Computed values

* isolated neutral Mg–Sb atom pair, lowest electronic state found, spin-unrestricted: scalar-relativistic CCSD(T) (remark: unlike r2SCAN's) excess of α over β electrons at an interatomic distance of 0.3 Å 1
* isolated neutral Cd–Cs atom pair, lowest electronic state found, spin-unrestricted: scalar-relativistic r²SCAN excess of α over β electrons at an interatomic distance of 2.6 Å 1, excess of α over β electrons at an interatomic distance of 2.8 Å 1, excess of α over β electrons at an interatomic distance of 3 Å 1, excess of α over β electrons at an interatomic distance of 3.25 Å 1, excess of α over β electrons at an interatomic distance of 3.5 Å 1, excess of α over β electrons at an interatomic distance of 3.75 Å 1
* isolated neutral Be–Cs atom pair, lowest electronic state found, spin-unrestricted: scalar-relativistic r²SCAN excess of α over β electrons at an interatomic distance of 0.125 Å 3, excess of α over β electrons at an interatomic distance of 0.15 Å 3, excess of α over β electrons at an interatomic distance of 0.2 Å 3, excess of α over β electrons at an interatomic distance of 0.25 Å 3, excess of α over β electrons at an interatomic distance of 0.3 Å 3, excess of α over β electrons at an interatomic distance of 0.35 Å 3
* an isolated pair of neutral Ar and Ba atoms, lowest electronic state found, spin-unrestricted: scalar-relativistic r²SCAN excess of α over β electrons at an interatomic distance of 1.5 Å 2, excess of α over β electrons at an interatomic distance of 1.6 Å 0.00, excess of α over β electrons at an interatomic distance of 1.8 Å 0.00, excess of α over β electrons at an interatomic distance of 2 Å 0.00, excess of α over β electrons at an interatomic distance of 2.2 Å 0.00, excess of α over β electrons at an interatomic distance of 2.4 Å 0.00
* isolated neutral B–Ca atom pair, lowest electronic state found, spin-unrestricted: scalar-relativistic Hartree-Fock (remark: unlike r2SCAN's) excess of α over β electrons at an interatomic distance of 0.1 Å 5
* isolated neutral Se–Br atom pair, lowest electronic state found, spin-unrestricted: scalar-relativistic r²SCAN excess of α over β electrons at an interatomic distance of 1.3 Å 1, excess of α over β electrons at an interatomic distance of 1.4 Å 1, excess of α over β electrons at an interatomic distance of 1.5 Å 1, excess of α over β electrons at an interatomic distance of 1.6 Å 1, excess of α over β electrons at an interatomic distance of 1.8 Å 1, excess of α over β electrons at an interatomic distance of 2 Å 1
* an isolated pair of neutral K and Ge atoms, lowest electronic state found, spin-unrestricted: scalar-relativistic Hartree-Fock (remark: unlike r2SCAN's) excess of α over β electrons at an interatomic distance of 0.3 Å 1, excess of α over β electrons at an interatomic distance of 0.9 Å 3, excess of α over β electrons at an interatomic distance of 2 Å 3
* an isolated pair of neutral H and Sc atoms, lowest electronic state found, spin-unrestricted: scalar-relativistic ωB97M-V (remark: unlike r2SCAN's) excess of α over β electrons at an interatomic distance of 0.3 Å 0.00, excess of α over β electrons at an interatomic distance of 0.35 Å 0.00, excess of α over β electrons at an interatomic distance of 1.4 Å 0.00
* isolated neutral Ni–Cu atom pair, lowest electronic state found, spin-unrestricted: scalar-relativistic MP2 (remark: unlike r2SCAN's) excess of α over β electrons at an interatomic distance of 0.9 Å 5
* isolated neutral N–Ta atom pair, lowest electronic state found, spin-unrestricted: scalar-relativistic PBE0 (remark: unlike r2SCAN's) excess of α over β electrons at an interatomic distance of 0.8 Å 2
* an isolated pair of neutral Y and Pd atoms, lowest electronic state found, spin-unrestricted: scalar-relativistic r²SCAN (remark: spin-contaminated, so the true ground state's may differ) excess of α over β electrons at an interatomic distance of 0.4 Å 1
* an isolated pair of neutral P and Cs atoms, lowest electronic state found, spin-unrestricted: scalar-relativistic r²SCAN excess of α over β electrons at an interatomic distance of 2 Å 0.00, excess of α over β electrons at an interatomic distance of 2.2 Å 0.00, excess of α over β electrons at an interatomic distance of 2.4 Å 2, excess of α over β electrons at an interatomic distance of 2.6 Å 2